First-principles data

Compound  Space group  Theory  Mean atomic volume [A^3/atom]
tetragonal Ta3B2  P4/mbm, #127  r2SCAN meta-GGA  12.6